Compound & Space group & Method & Shear modulus [GPa] & Young's modulus [GPa] \\
\hline
Sr8Y3Cu8BeNb4O32 & P1 & r²SCAN+U & 64 & 165 \\
Ti$_{2}$B$_{3}$ & Cmcm, orthorhombic & r2SCAN & 236 & 534 \\
HfPt$_{2}$Zn & Pmmn, orthorhombic & r2SCAN & 64 & 172 \\
hafnium lead carbide MAX phase & - & r2SCAN & 82 & 205 \\
SrLaInO$_{4}$ & Pnma, orthorhombic & r2SCAN & 51 & 134 \\
Nd$_{3}$Ag$_{4}$Sn$_{4}$ & Immm, orthorhombic & r2SCAN & 43 & 109 \\
NaZnGe & P2$_{1}$/c, monoclinic & r2SCAN & 22 & 55 \\
Sr$_{3}$AlSb$_{3}$ & Cmce, orthorhombic & r²SCAN+rVV10 & 21 & 54 \\